We ran HISS on CaLaGdCu6 [P6_3/mmc] and found that its total magnetic moment per atom is 0.86 μB per atom.

When RuSn2 [Fm-3m] is calculated with r2SCAN, the bulk modulus B_0 is 117 GPa.

When AuInSn [P4mm] (under 4 GPa pressure) is calculated with PBEsol, the atomic volume is 21.3 Å³/atom.

When HfCo8 [I4/mmm] (alternating spin-up and spin-down (001) planes) is calculated with r2SCAN (remark: doubtful: it includes the strain energy of another functional's geometry), the E − E(FM start) is 408.6 meV per Co atom.

When BaGa2B2Se7 [R32] is calculated with HSE06, the crystal density is 3.587 g/cm3, the mean nearest-neighbour (NN) spacing is 2.142 Å, the a-axis length is 6.359 Å, the cell parameter along the c axis is 33.75 Å and the mean radius of the first coordination shell around the selenium site is 2.031 Å.

When Cu2FeAlO4 [P-3m1] is calculated with WC, the near-Fermi-level density of states (DOS, window half-width ≈ 0.2 eV) is 0.454 states/eV per atom, the spin polarization near E_F is -99.67 % and the largest local magnetic moment (spin contribution) is 0.988 μ_B.

When CrCoPt2 [P4/mmm] (biaxially strained by +3% in the (001) plane) is calculated with PBEsol (remark: doubtful), the strain perpendicular to the (001) plane is -2.730 %.

We ran SevenNet-l3i5 (machine-learned potential) on Na3NpO4 [Fmmm] and found that its bulk modulus B_0 is 63 GPa.

We ran HSE06 on wolframite-type ScTaO4 [P2/c] and found that its atomic volume is 11.7 Å³/atom.

When W6Ni7 [R-3m] (biaxially strained by +0.5% in the (0001) plane) is calculated with PBEsol, the near-Fermi-level density of states (DOS, window half-width ≈ 0.4 eV) is 1.080 states/eV per atom, the energy difference ΔE with respect to the unstrained lattice is 1.133 meV/atom and the mean in-plane normal stress in the tension-positive convention is 2.815 GPa.

We ran PBEsol on RuCo5 [Cmmm] and found that its near-Fermi-level density of states (DOS, window half-width ≈ 0.2 eV) is 1.626 states/eV per atom, its spin polarization near E_F is -11.01 %, its arithmetic mean of the Voigt and Reuss shear moduli is 129.9 GPa, its Young's modulus (Voigt–Reuss–Hill average) is 323.8 GPa, its largest local magnetic moment (spin contribution) is 1.290 μ_B and its ν (Hill average) is 0.246.

We ran EAM (force field) on Co4Ag [R-3m] and found that its C44 is 48.43 GPa, its ν (Hill average) is 0.348, its polycrystalline P-wave velocity is 4.994 km/s, its polycrystalline shear wave velocity is 2.409 km/s and its Debye temperature from elastic wave velocities is 347.4 K.